Calculations on the reaction Hf(NEtMe)4 → C12H31HfN4* + H* (by C-H scission; Hf(NEtMe)4 = tetrakis(ethylmethylamido)hafnium) on non-crystalline RuO2 skin on Ru(0001) carrying 3.8 OH groups per nm² (native oxide of ruthenium, modelled) (1.57 nm² cell, gas at 10 Pa) with transition-state theory on optB88-vdW//r2SCAN+rVV10 (remark: r2SCAN+rVV10 missed its lab check on sticking probabilities; a lower, reacted state exists; a structure isn't fully relaxed; includes a change of the surface's moments; includes a rearrangement of the surface; its electronic state is in doubt; one patch of a glass that a learned potential made; the product can fall back, so it assumes a further step that takes 1 s) yield a log10 of the net rate per site in s⁻¹, ignoring competing reactions (150 °C) of 1.8, a log10 of the net rate per site in s⁻¹, ignoring competing reactions (250 °C) of 1.4, a log10 of the net rate per site in s⁻¹, ignoring competing reactions (350 °C) of 1.1 and a log10 of the net rate per site in s⁻¹, ignoring competing reactions (450 °C) of -0.3.

Calculations on the reaction Mo(cht)(CO)3 → Mo(cht)(CO)2* + CO* (Mo(cht)(CO)3 = tricarbonyl(cycloheptatriene)molybdenum) at a full inhibitor layer of acetylacetone (enol) (bound by Hacac → C5H7O2* + ½ H2; 3.4 per nm²) on pristine (100) surface of TiN (1.78 nm² cell) with r2SCAN+rVV10 (remark: not checked against measurements; from a constrained structure, not a true saddle; its electronic state is in doubt) yield an activation barrier (from the adsorbed state) of 4.23 eV.